{"formula": "freestanding ZrO2 membrane with (001) faces and 6 cation layers, derived from the polar oIII polymorph (Pca2_1)", "case": "polar axis c, with 1 × (O added as a peroxide) on each face per 27 Å² cell, faces named by its polarization as cut", "xc": "HSE06 on r²SCAN+rVV10 geometries", "remark": "not checked against measurements; the film left that phase as it relaxed, and what it became depends on the search; rough, as the bare film leaves this phase", "surface peroxide formation energy E_f per extra O atom (bare slab reference, O2 reservoir, negative if favorable) [eV]": 0.269}
{"formula": "OsAl", "sg": "Pm-3m, #221", "case": "Mn diffusion via vacancies, on Os's site, paired with a vacancy of Os", "xc": "r²SCAN", "remark": "not checked against measurements; an upper bound; activation energies built on it missed their lab check", "Em (3D) [eV]": 2.93, "maximum saddle-point energy of the dopant-moving jumps, with the lowest dopant–vacancy pair as zero [eV]": 2.34}
{"formula": "the reaction NiH(tmeda)Cl* → Ni(tmeda)Cl* + H* on Ni(111)", "case": "tmeda: tetramethylethylenediamine", "xc": "rev-vdW-DF2", "remark": "this method missed its lab check", "activation barrier relative to the adsorbed reactant [eV]": 0.29}
{"formula": "reaction Al(N(CH3)2)3Cl* → Al(N(CH3)2)2Cl* + N(CH3)2* on Al/Cu-terminated θ-CuAl2(101)", "xc": "harmonic transition-state theory on RPBE//rev-vdW-DF2", "remark": "the surface itself rearranges; the barrier may be too low, as DFT didn't follow the whole path", "log10 of the forward rate constant in s⁻¹ at 200 °C": 12.3, "log10 of the forward rate constant in s⁻¹ at 300 °C": 12.4, "log10 of the forward rate constant in s⁻¹ at 400 °C": 12.5, "300 °C reverse rate constant per site at unit coverages, log10(k/s⁻¹)": 4.9}
{"formula": "HZO", "sg": "Pc, #7", "case": "F-N pair (F(O)–N(O)), polar orthorhombic phase, Hf and Zr in alternate (001) planes, charge -1, spin 1/2, on the O site with 1 Hf and 2 Zr at a mean 2.11 Å and the O site with 2 Hf and 2 Zr at a mean 2.19 Å, about C1 symmetry, nucleus: F with 2 Zr at 2.17 to 2.33 Å and 1 Hf at 2.25 Å, part of the defect, 2.17 Å from the atom with the most spin", "xc": "r²SCAN on HSE06 geometries", "remark": "in a test radical the isotropic part was over 25% off the all-electron value", "a_iso(¹⁹F) [MHz]": 5.33, "axial component b of the fluorine-19 hyperfine interaction (A∥ = a_iso + 2b) [MHz]": 7.51}
{"formula": "amorphous SiO2 with 4.1 OH per nm²", "case": "band of the N-C stretch of CH3 bonded to N (mixed with the C-C stretch of CH3 bonded to C; one mode per cell) at the reacting site after the step (O)2Hf(NEtMe)2* + H2O → (O)2Hf(NEtMe)(OH)* + HNEtMe (earlier: Hf(NEtMe)4 binds at O-H and loses NEtMe as HNEtMe, then the grafted group loses NEtMe as HNEtMe to another O-H), 1.5 nm² cell", "xc": "rev-vdW-DF2", "remark": "one small patch, and a learned potential made the glass; the product may have lower forms", "average interatomic distance in the bonds that stretch [Å]": 1.461}
{"formula": "B1 magnesium oxide", "case": "B-Na pair (B(Mg)–Na(Mg)), charge 0, atom: O with 1 B at 1.40 Å, 3 Mg at 2.14 to 2.25 Å and 1 Na at 2.24 Å, 1.4 Å from the defect", "xc": "PBEsol ΔSCF on r²SCAN geometries", "remark": "such values missed their lab check", "O 1s XPS chemical shift relative to the defect-free host [eV]": 1.53}
{"formula": "Ge-for-Ta substitution in amorphous Ir45Ta55", "case": "mean over sites", "xc": "RPBE on r²SCAN geometries", "remark": "not checked against measurements; a learned potential made the glass; only 2 sites gave a value; sites were chosen for an easy hop of the host's atom", "E_bind to an adjacent Ta vacancy (> 0 for attraction) [eV]": -0.29}